First-principles data

Formula & Case & Functional & Remark & Result \\
\hline
O diffusion along the coincidence interface of Ru(0001) with N-terminated WC-type TaN(0001) & 16:13 heterointerface supercell, azimuthal angle 13.9°, misfit strain of 2.2% and 2.2% accommodated in TaN & RPBE & the same calculation in r2SCAN missed its lab check; an idealized interface & E$_{m}$ of interstitial O along [2$\bar{1}$$\bar{1}$0] 1.11 eV; E$_{m}$ of interstitial O along [01$\bar{1}$0] 1.11 eV \\
O diffusion in bulk fcc Ag & - & GGA-PBEsol & the same calculation in r2SCAN missed its lab check & migration barrier of interstitial O 0.47 eV \\
O transport along the Σ9 (221) symmetric [1$\bar{1}$0]-tilt grain boundary in face-centered cubic Ir & - & RPBE & the same calculation in r2SCAN missed its lab check & E$_{m}$ of interstitial O along [1$\bar{1}$0] 0.23 eV; E$_{m}$ of interstitial O along [11$\bar{4}$] 1.84 eV \\